| Compound | Symmetry | Case | Theory | Result |
|---|---|---|---|---|
| Ga₅Al₃Se₆S₂ | No. 156 | (0001) biaxial strain, ε = -1% | SevenNet-0+D3(BJ) (machine-learned potential) | energy difference ΔE with respect to the unstrained lattice 1.469 meV atom⁻¹; mean in-plane stress σ∥ (positive = tensile) -1.001 GPa |
| AuAgAl | No. 160 | +1.2% shear deformation between [0001] and [11-20] | PET-OMat-S (machine-learned potential) | energy difference ΔE with respect to the unstrained lattice 0.305 meV atom⁻¹; tangential stress 0.460 GPa |